Formula & Symmetry & System & Theory & Remark & Result \\
\hline
ScPt2In & #123 & (110) facet, 12.1 Å film & DFT-r2SCAN & - & average nearest-neighbor distance 2.772 Å; vertical distance between the film's topmost and bottommost nuclei 10.24 Å; minimum nearest-neighbour distance 2.695 Å \\
Zr5Ru & #12 & Hf substitutional on Zr (Hf_Zr) (13-fold site), 1 in 30 & DFT-PBEsol & - & mean density of states in a window of roughly ±0.4 eV centred on EF 1.149 states/eV per atom \\
NaAgO & #67 & Mg substitutional on Ag (Mg_Ag), 1 in 8 & DFT-r2SCAN & - & cell length a 5.632 Å; lattice constant b 6.092 Å; cell length c 5.385 Å; average of the 2 shortest interatomic distances from the doping site 1.932 Å; volume change per atom 0.794 % \\
Ca3Ag3As2P & P-62m & - & DFT-PBEsol & doubtful & ε(0) 32.7 \\
ZnInAsTe & #160 & - & MS0 & - & CBM effective mass 0.04 m_0 \\
CoHfF6 & #225 & - & r2SCAN+rVV10 & doubtful: the run may have ended in a false, metastable or unconverged electronic or spin state & mean density of states in a window of roughly ±0.4 eV centred on EF 0.517 states/eV per atom; DOS spin polarization near EF -100 % \\
Ta3NbZn4 & I4mm & - & DFT-PBEsol & - & formation enthalpy 0.17 eV per atom \\
Ti2ZrMoSe8 & #12 & free-standing 2D crystal, 1 layer & DFT (LDA) & doubtful & E_vac − EF 5.54 eV \\
Ti4IrRh & P4/mmm & (101) surface, 5.8 Å film & DFT-r2SCAN & - & E_vac − EF 3.24 eV \\
La2Cu6P3 & #157 & neutral vacancy on the Cu sublattice (V_Cu) (10-fold site), 33-atom cell, from the pure elements & DFT-r2SCAN & - & formation energy 0.49 eV \\
Ga4Al2N5P & #8 & S substitutional on P (S_P), 1 in 6 & DFT-r2SCAN & - & substitution energy E_sub -0.34 eV \\
K2HfH6 & #189 & - & DFT-r2SCAN & - & K0 41 GPa \\
Zn3Ga5 & R-3m & - & DFT-r2SCAN & - & cell length a 6.282 Å; cell length c 11.78 Å \\
Zr3Te2 & #139 & Se substitutional on Te (Se_Te), 1 in 10 & rVV10 & - & mean density of states in a window of roughly ±0.4 eV centred on EF 0.765 states/eV per atom \\
In7AsSb6 & #160 & neutral vacancy on the In sublattice (V_In) (site 7 of 7), 42-atom cell & DFT-PBEsol & - & mean density of states in a window of roughly ±0.4 eV centred on EF 0.248 states/eV per atom \\
Mg2ZnO3 & #36 & (100) facet, 14.7 Å film & DFT-HSE06 & - & EA 2.35 eV \\
LiCd2AlSe4 & #82 & Pb substitutional on Al (Pb_Al), 1 in 5 & DD-r2SCANH & doubtful & calculated maximum bandgap in the neighbourhood of the Fermi energy 1.055 eV \\
YScAu2Ga2 & P-3m1 & (11-20) surface, 6.6 Å film & DFT-HSE06 & - & calculated energy gap 0.00 eV \\
Nb2Rh5Pt5 & #12 & (100) facet, 15.6 Å film & DFT-PBEsol & - & surface formation energy 2.61 J m-2 \\
Ti5TaRu6 & #71 & - & DFT-HSE06 & doubtful: the average over energy may be far from the value at the Fermi level itself, and can even change the other way & mean density of states in a window of roughly ±0.4 eV centred on EF 0.225 states/eV per atom \\
Cd5HgS4Se2 & #156 & - & DFT-r2SCAN & - & cell length a 4.228 Å; cell length c 20.65 Å \\
InAl2P3 & #156 & neutral vacancy on the Al sublattice (V_Al) (site 1 of 4), 48-atom cell & DFT-r2SCAN & doubtful: the moment doesn't fit the electron count, so bands are partly filled on this k-mesh & net spin magnetisation per cell 1.667 μB; maximum local spin moment 0.357 μB \\
Pd6InSb & P4/mmm & neutral Pd vacancy (site 2 of 2), 32-atom cell & HISS & - & mean density of states in a window of roughly ±0.4 eV centred on EF 0.229 states/eV per atom \\
NbMn4P2 & #136 & (001) facet, 9.0 Å film & HISS & doubtful: it includes the strain energy of another functional's geometry & surface formation energy 2.72 J m-2 \\